ωB97M-V//ωB97X-D3(BJ) run on dissociative electron capture by gaseous ZnCl(NH2) to form the ZnCl⁻ anion and neutral NH2 (remark: not checked against measurements) finished: Eth (thermochemical, 0 K) = 1.35 eV
ωB97M-V//ωB97X-D3(BJ) run on dissociative ionization of gaseous MoCl2(CO)2 into MoCl(CO)2 + Cl⁺ + 2 e⁻ by electron impact (remark: not checked against measurements; a ground state's spin is unsure) finished: Eth (thermochemical, 0 K) = 16.97 eV
r2SCAN-D4//ωB97X-D3(BJ) run on gas-phase dissociative electron attachment e⁻ + SiH3(OSiMe3) → SiH3 + OSiMe3⁻ (remark: not checked against measurements) finished: Eth (thermochemical, 0 K) = 2.39 eV
CCSD(T)//ωB97X-D3(BJ) run on PH3⁺ + NiCl2 + 2e⁻ fragmentation channel of gas-phase NiCl2(PH3) under electron impact (remark: not checked against measurements) finished: Eth (thermochemical, 0 K) = 10.61 eV
CCSD(T)//ωB97X-D3(BJ) run on gas-phase ion-pair formation e⁻ + GaMe(CF3) → Ga(CF3)⁺ + CH3⁻ + e⁻ (remark: not checked against measurements) finished: Eth (thermochemical, 0 K) = 9.84 eV
r2SCAN-D4//ωB97X-D3(BJ) run on gas-phase dissociative electron attachment e⁻ + In(tBu)2 → In(tBu) + tBu⁻ (remark: not checked against measurements) finished: Eth (thermochemical, 0 K) = 0.89 eV
PBE0-D3(BJ)//ωB97X-D3(BJ) run on gas-phase dissociative ionization e⁻ + SiEt(NMe2)2 → SiEt(NMe2) + NMe2⁺ + 2 e⁻ (remark: not checked against measurements; a ground state's spin is unsure; the ion is taken intact, though it has a lower isomer) finished: Eth (thermochemical, 0 K) = 10.98 eV
B2GP-PLYP-D3(BJ)//ωB97X-D3(BJ) run on gas-phase dissociative ionization e⁻ + Cu(CNMe) → Cu⁺ + CNMe + 2 e⁻, CNMe: methyl isocyanide (remark: not checked against measurements) finished: Eth (thermochemical, 0 K) = 8.61 eV
ωB97M-V//ωB97X-D3(BJ) run on reaction IrO2Cl(g) + e⁻ → IrO2⁺(g) + Cl(g) + 2e⁻ (remark: not checked against measurements) finished: Eth (thermochemical, 0 K) = 13.96 eV
PBE0-D3(BJ)//ωB97X-D3(BJ) run on gas-phase dissociative ionization e⁻ + Ca(allyl)2 → Ca(allyl) + allyl⁺ + 2 e⁻ (remark: not checked against measurements) finished: Eth (thermochemical, 0 K) = 10.62 eV
PBE0-D3(BJ)//ωB97X-D3(BJ) run on gas-phase dissociative ionization e⁻ + Rh(MeCp)(C2H4) → Rh(MeCp)⁺ + C2H4 + 2 e⁻ (remark: not checked against measurements) finished: Eth (thermochemical, 0 K) = 8.22 eV
PBE0-D3(BJ)//ωB97X-D3(BJ) run on gas-phase dissociative ionization e⁻ + MoCp(OH) → MoCp + OH⁺ + 2 e⁻ (remark: not checked against measurements) finished: Eth (thermochemical, 0 K) = 18.18 eV